DFT results

r2SCAN+rVV10 run on clean Al(111) surface, surface Al atom (bonded to 6 Al, and to N of the adsorbate; 0.5 Å above the adsorbate-free surface's top heavy atom) beside the adsorbed product of the step Hf(NMe2)4 → Hf(NMe2)3* + NMe2*, θ = 0.91 nm⁻² (remark: the product may have lower forms) finished: Al-Al bond length (min) = 2.84 angstrom, d_max(Al–Al) = 2.91 angstrom, Al(surface)-N(adsorbate) bond distance = 2.04 angstrom